First-principles data

1. SiHCl* dissociation to SiCl* + H* at the (111) surface of nickel: harmonic transition-state theory on RPBE//rev-vdW-DF2 (remark: the saddle is mainly another motion than the bond's breaking) log10 of the forward rate constant in s⁻¹ (200 °C) 13.0, log10 of the forward rate constant in s⁻¹ (300 °C) 13.0, log10 of the forward rate constant in s⁻¹ (400 °C) 12.9, log10 of the backward rate constant in s⁻¹ (300 °C, per site at unit coverages) 6.6
2. CH₃C(CH)NCCH₂(ads) → CH₃CCH(ads) + CH₂CN(ads) on CoSi₂(111) with Si termination: harmonic transition-state theory on optB88-vdW//rev-vdW-DF2 (remark: the same calculation in rev-vdW-DF2 missed its lab check on barriers) log10 of the forward rate constant in s⁻¹ (200 °C) 0.6, log10 of the forward rate constant in s⁻¹ (300 °C) 2.7, log10 of the forward rate constant in s⁻¹ (400 °C) 4.2, log10 of the backward rate constant in s⁻¹ (300 °C, per site at unit coverages) 3.2